DFT results

| Formula | Symmetry | System | Method | Remark | Result |
|---|---|---|---|---|---|
| Au1 Hf1 Ta1 | P4/nmm | (100) surface plane, 5.1 Å film | PET-OMAD-S (machine-learned potential) | - | surface energy 2.2 J/m2 |
| Ag1 Cu3 | P4/mmm | (110) surface plane, 3.8 Å film | DFT (r2SCAN) | doubtful | electronic density of states near the Fermi level (within about 0.2 eV) 0.278 states/eV per atom |